crystal & space group & system & functional & remark & result \\
\hline
gaseous StBu & - & name: tert-butanethiyl radical & CCSD(T)//ωB97X-D3(BJ) & not checked against measurements & IP_vert 8.83 eV; adiabatic ionisation energy to the rearranged cation 6.46 eV; EA_v 1.98 eV; anion VDE 2.10 eV \\
bare Ru(0001) & - & reaction HfCp(OMe)3 → Hf(C5H5)(OMe)2* + OMe* (HfCp(OMe)3 = (cyclopentadienyl)trimethoxohafnium) at a full inhibitor layer of acetic acid (bound by AcOH → C2H3O2* + ½ H2; 7.6 per nm²), 1.57 nm² cell, gas at 10 Pa & transition-state theory on rev-vdW-DF2//r2SCAN+rVV10 & not checked against measurements; from a constrained structure, not a true saddle; the final products' energy is unknown; the inhibitors move aside, over an unknown barrier; with estimated vibrations & log10 of the net rate per site in s⁻¹ at 150 °C, ignoring competing reactions -53.9; log10 of the net rate per site in s⁻¹ at 250 °C, ignoring competing reactions -44.7; log10 of the net rate per site in s⁻¹ at 350 °C, ignoring competing reactions -38.4 \\
the gas-phase insertion PtCl2(CO)2 + SiF2 → Pt(SiClF2)Cl(CO)2 & - & - & PBE0-D3(BJ)//ωB97X-D3(BJ) & the same calculation in ωB97M-V missed its lab check on activation energies; a lower saddle may exist & ΔH‡(298 K) relative to separated reactants on the singlet surface -21.5 kJ mol⁻¹ \\
elementary step CNH* → NH* + C* on CoSi$_{2}$(110) with mixed Co/Si termination & - & - & rev-vdW-DF2 & not checked against measurements & ΔE$_{rxn}$ (species adsorbed separately) -0.45 eV \\
fluorinated monoclinic HfO2(001), with 7.6 bridging F per nm², after adsorbing 0.9 HF per nm² & - & 1.05 nm² cell & r2SCAN+rVV10 & the starting surface has a lower form & average Bader charge, before surface modification, on surface Hf atoms that receive 1 added F 2.72 e; mean net atomic charge (Bader) after modification, surface Hf with 1 added F neighbors 2.81 e; mean bond distance ⟨r⟩ before surface treatment for the surviving backbonds to F and O of a surface Hf atom to which the treatment attaches 1 new F 2.071 angstrom; average bond length d$_{avg}$ of unbroken back bonds to F and O (modified surface, surface Hf bonded to 1 added F) 2.151 angstrom \\
single Ta adatom on a free-standing pristine 1H-WS$_{2}$ monolayer & - & - & rev-vdW-DF2 on r2SCAN+rVV10 geometries & not checked against measurements; assumes that the spin changes freely; a lower state that displaces an atom of the sheet isn't counted & barrier to cross the sheet from its most stable binding site 2.66 eV \\
interstitial C defect in the near-interface region of a SiO$_{2}$/4H-SiC(1$\bar{1}$00) stack & - & 3.9 Å into the 4H-SiC from interface 1, bonded to 1 C + 2 Si at charge +2, bonded to 1 C + 3 Si at charge -2 & hybrid DFT (HSE06) & one site in one model; this method missed its lab check & vertical (+2 → +1) level relative to the valence band maximum of 4H-SiC 1.42 eV; E$_{rel}$ (q: +2 → +1, after the vertical transition) 0.60 eV; vertical (+1 → +2) level relative to the valence band maximum of 4H-SiC 0.24 eV; E$_{rel}$ (q: +1 → +2, after the vertical transition) 0.58 eV; ΔQ = (Σ m$_{i}$ ΔR_i²)^½ between charge states +2 and +1 1.4 amu^½ Å \\
polar orthorhombic (Pca21) Hf0.5Zr0.5O2 with Ba on 3.12% of the cation sites and compensating vacancies on 1.56% of the O sites & - & (001) film at 0% biaxial strain, one quasi-random Zr16Hf15BaO63 cell, single domain, axis 1 the long one and 3 along the polarization as counted from fluorite & r2SCAN+rVV10 & not checked against measurements & clamped-film piezoelectric coefficient d$_{33}$,f along the film normal -4.17 pm/V \\
C & Fd-3m & in uniaxial strain normal to (110), lateral lattice held & DFT (r2SCAN) & - & strain energy at 18% tensile strain 453.9 meV atom⁻¹ \\
the gas-phase dissociative electron attachment e⁻ + MoO2(OH)2 → MoO(OH)2 + O⁻ & - & - & ωB97M-V//ωB97X-D3(BJ) & not checked against measurements; unsure, as CCSD(T) disagrees; a ground state's spin is unsure & thermochemical threshold at 0 K 4.81 eV \\
amorphous indium gallium zinc oxide with an atomic ratio of In:Ga:Zn = 1:1:2 & - & metal atom (of those within 4 Å) whose 1s level changes most at an O vacancy (charge +2) & HSE06 on r2SCAN geometries & such values missed their lab check; a learned potential made the glass; some sites aren't minima in HSE06; most sites include a lasting rearrangement of the glass & average absolute value of e²qQ/h (C_Q) for ⁷¹Ga at 4 such sites occupied by gallium 39.0 MHz; magnitude of the weakest ⁷¹Ga NMR quadrupolar coupling C_Q among 4 such Ga sites 25.5 MHz; largest magnitude of the ⁷¹Ga quadrupole coupling constant C_Q over 4 sites where the metal is Ga 64.2 MHz; SD (1σ) of absolute ⁷¹Ga C_Q values (4 Ga sites) 17.7 MHz \\
polar Pca2_1 Hf$_{0.5}$Zr$_{0.5}$O$_{2}$(001) slab between the N faces of two NbN(111) electrodes shorted together & - & 8 cation planes thick, ordered alloy, rock-salt NbN strained to fit the film, abrupt single-domain model, polarization counted from cubic fluorite & PBEsol with a finer k-mesh on r2SCAN+rVV10 geometries & the same calculation in HSE06 missed its lab check; an electrode reconstructed & electron injection barrier at the electrode from which the polarization points away 1.83 eV; electron Schottky barrier height with polarization pointing toward the interface 3.11 eV; φ$_{Bp}$ at the interface where P points from the electrode into the film 2.29 eV; E$_{F}$ − E$_{V}$ at the interface that the polarisation points towards 1.01 eV \\
perovskite-phase KNbO$_{3}$ & - & (001) film at +1% biaxial strain, space group Amm2 & r2SCAN+rVV10 & not checked against measurements & effective coordination number of Nb 5.3; maximum displacement of niobium atoms from their ideal sites 0.20 angstrom; maximum displacement of oxygen atoms from their ideal sites 0.02 angstrom \\
thermal ALD of Al$_{3}$Ta on Al-terminated Al$_{3}$Ta(110) using TaI$_{5}$ followed by AlH$_{3}$(N(CH$_{3}$)$_{3}$) & - & doses: 10 Pa for 2 s then 100 Pa for 10 s, with 5 s purges & a mean-field microkinetic model on rev-vdW-DF2 (worse than guessing on published processes) & this model missed its lab check; growth from the precursor alone may be false; some by-products' volatility is assumed; whether it grows is reversed if a metal atom can join or leave the film with one halogen; saturation is unsure, as dense layers rebuild the surface; no growth of Al3Ta; that may be false, as this functional puts deposition too far uphill; the co-reactant alone keeps depositing its own metal; not yet steady & net GPC (Al, 100 °C) 0.65 atoms/nm²; net GPC (Ta, 100 °C) 0.00 atoms/nm² \\
HgTl & Pm-3m & r2SCAN structure & hybrid DFT (HSE06) & - & average Fermi velocity 13.6 ×10⁵ m/s \\
CH$_{3}$CHCH$_{2}$ on N-terminated ε-TaN(10$\bar{1}$1) & - & - & RPBE//rev-vdW-DF2 & the same calculation in rev-vdW-DF2 missed its lab check & surface binding energy of the adsorbate, E$_{b}$ (negative if bound) -0.95 eV; ΔE$_{form}$ (ref. CH$_{4}$(g) and H$_{2}$(g)) 2.09 eV \\
one Na atom on free-standing graphene with a four-atom vacancy (one C plus its three nearest neighbours removed) whose 6 rim atoms each carry one H & - & - & HSE06+rVV10 on r2SCAN+rVV10 geometries & the same calculation in r2SCAN+rVV10 missed its lab check & depth of the deepest binding site below the free-atom energy (positive if bound) 1.35 eV; energy at the top of the pass-through barrier, relative to the atom far from the sheet -0.63 eV; most favourable site energy, adatom on the perfect sheet taken as zero -0.56 eV; energy difference between the penetration transition state and an adatom on the pristine sheet, positive if the transition state is higher 0.17 eV \\
the gas-phase reaction ScCp2Cl → ScCp2 + Cl & - & - & r2SCAN-D4//PBE0-D3(BJ) & not checked against measurements & BDE at 298 K 491.7 kJ mol⁻¹ \\
gas-phase ion-pair formation e⁻ + EtCpH → C5H5⁻ (SMILES [C]1=CC=CC1) + C2H5⁺ + e⁻ & - & parent molecule: 1-ethylcyclopentadiene & r2SCAN-D4//ωB97X-D3(BJ) & not checked against measurements & thermochemical threshold at 0 K 11.40 eV \\
Ca$_{2}$Pd$_{3}$Ge & R$\bar{3}$m & - & r2SCAN + SOC & not checked against measurements & total EPC strength λ 0.195; transport e-ph coupling strength in the a direction, λ$_{tr}$,a 0.191; c-axis transport electron–phonon coupling constant 0.216; logarithmically averaged phonon energy ħω_log 13.4 meV \\
dissociation of IrCl(PF3) into Ir(PF3) and Cl in the gas phase & - & - & r2SCAN-D4//ωB97X-D3(BJ) & not checked against measurements & BDE at 0 K 3.50 eV \\
low-density a-InGaZnO$_{4}$ model with ρ = 5.24 g·cm⁻³ & - & H atom (neighbours Zn at 1.57 Å (which has 2 O), In at 2.08 Å (4 O); nearest O at 2.75 and 2.81 Å) at an O vacancy holding one H (charge 0; as H on metal; the missing O was bonded to 1 In and 2 Zn; nearest metals Zn at 1.8 Å, In at 1.9 Å, Zn at 2.1 Å, Zn at 2.5 Å and Zn at 3.2 Å) & DFT (r2SCAN) & not checked against measurements; a learned potential made the glass; this form is never the stable one in HSE06 & isotropic ¹H HFCC 4.8 MHz; ¹H A-tensor principal value (smallest by absolute value) 4.0 MHz; middle eigenvalue of the ¹H hyperfine matrix (ordered by magnitude) 4.4 MHz; ¹H HFCC (largest-magnitude principal component) 6.1 MHz \\
*SiCl$_{3}$CH$_{3}$ → *CH$_{3}$ + *SiCl$_{3}$ on the Si-terminated (10$\bar{1}$2) facet of NbSi$_{2}$ & - & - & RPBE//rev-vdW-DF2 & a lower path, on which other bonds change too, may exist; only an estimate, as no saddle converged; the reactant is unbound in this method, so this means little & transition-state energy relative to the adsorbed reactant 2.00 eV \\
gas-phase reaction e + TeO(OH)$_{2}$ → Te(OH)$_{2}$ + O⁺ + 2e & - & - & CCSD(T)//ωB97X-D3(BJ) & not checked against measurements & thermochemical threshold at 0 K 17.72 eV \\